{"compound": "isolated neutral Zr–Xe diatomic system", "system": "lowest electronic state found, the interaction energy over the bare nuclei's repulsion", "method": "scalar-relativistic r²SCAN", "remark": "not checked against measurements", "screening function at r = 0.8 Å": 0.0163, "screening function at r = 0.9 Å": 0.0118, "screening function at r = 1 Å": 0.00884}
{"compound": "isolated neutral Y–Ba diatomic system", "system": "lowest electronic state found, the interaction energy over the bare nuclei's repulsion", "method": "scalar-relativistic r²SCAN", "remark": "not checked against measurements", "screening function at r = 2.4 Å": 4.9e-05, "screening function at r = 2.6 Å": -2.67e-05, "screening function at r = 2.8 Å": -6.82e-05}
{"compound": "isolated neutral Fe–Kr diatomic system", "system": "lowest electronic state found, the interaction energy over the bare nuclei's repulsion", "method": "scalar-relativistic r²SCAN", "remark": "not checked against measurements", "screening function at r = 2 Å": 0.000267, "screening function at r = 2.2 Å": 0.000131, "screening function at r = 2.4 Å": 6.74e-05, "screening function at r = 2.6 Å": 3.61e-05, "screening function at r = 2.8 Å": 1.96e-05, "screening function at r = 3 Å": 1.03e-05}
{"compound": "isolated neutral C–Cr diatomic system", "system": "lowest electronic state found, the interaction energy over the bare nuclei's repulsion", "method": "scalar-relativistic r²SCAN", "remark": "not checked against measurements", "screening function at r = 0.8 Å": 0.0211, "screening function at r = 0.9 Å": 0.0127, "screening function at r = 1 Å": 0.00729, "screening function at r = 1.1 Å": 0.00370, "screening function at r = 1.2 Å": 0.00127, "screening function at r = 1.3 Å": -0.000345}